First-principles data

Task: estimate the DFT-r2SCAN result for TiRhAs (F-43m, no. 216).
Answer: magnetic moment 0.00 μB per atom

Task: estimate the DFT-r2SCAN result for Mn3ReO6 (Pc, no. 7).
Answer: magnetic moment 0.00 μB per atom

Task: estimate the r²SCAN+rVV10 result for layered LiVO2 (R-3m).
Answer: magnetic moment 0.00 μB per atom

Q: What does r²SCAN+U+rVV10 give for β-titanium(III) chloride (P63/mcm, no. 193)?
A: The magnetic moment is 0.00 μB per atom.